DFT-HSE06 run on oxygen vacancy near the a-ZrO2/a-SiO2 interface, layer: amorphous SiO2, distance from interface 2: 4.1 Å, bonded atoms: 2 Si (remark: one site in one model; this method missed its lab check) finished: isotropic hyperfine coupling constant A_iso of the 29Si nucleus with the most spin density, charge state +1 = -1046.8 MHz
DFT-HSE06 run on an N vacancy near the interface of Si3N4 on Si(111), 4.5 Å into the amorphous Si3N4 from interface 1, at a site bonded to 3 Si (remark: one site in one model; this method missed its lab check) finished: isotropic hyperfine coupling constant A_iso of the 29Si nucleus with the most spin density, charge state 0 = -588.8 MHz
DFT-HSE06 run on substitutional C on the Si site with added H near the Si4O5N2/Si(001) interface, 3.5 Å deep in Si, measured from interface 1 (remark: one site in one model; this method missed its lab check) finished: isotropic hyperfine coupling constant A_iso of the 29Si nucleus with the most spin density, charge state 0 = -221.1 MHz
DFT-HSE06 run on an O vacancy with added H near the interface of monoclinic HfO2(001) on amorphous SiO2, 0.7 Å into the monoclinic HfO2 from interface 1 (remark: one site in one model; its rebonding leaves an atom further out short of a bond; this method missed its lab check) finished: isotropic hyperfine coupling constant A_iso of the 29Si nucleus with the most spin density, charge state 0 = -1265.1 MHz
DFT-HSE06 run on near-interface V_O for SiO2 on polar 4H-SiC faces, model 3, depth 5.2 Å in a-SiO2 from interface 2 with the C face (000-1) of 4H-SiC, site with 2 Si neighbours (remark: one site in one model; this method missed its lab check) finished: isotropic hyperfine coupling constant A_iso of the 29Si nucleus with the most spin density, charge state +1 = -1205.4 MHz
DFT-HSE06 run on O vacancy with added H near the interface of SiO2 on Si0.75Ge0.25(001) strained to Si, 0.4 Å into the a-SiO2 from interface 1 (remark: one site in one model; its depth differs with its charge; this method missed its lab check) finished: isotropic hyperfine coupling constant A_iso of the 29Si nucleus with the most spin density, charge state 0 = -502.4 MHz
DFT-HSE06 run on an N vacancy near the interface of SiO2 on Si3N4 (model 2), 6.3 Å into the amorphous Si3N4 from interface 2, at a site bonded to 3 Si (remark: one site in one model; the defect moves or rebonds away from this site; this method missed its lab check) finished: isotropic hyperfine coupling constant A_iso of the 29Si nucleus with the most spin density, charge state -2 = -1070.3 MHz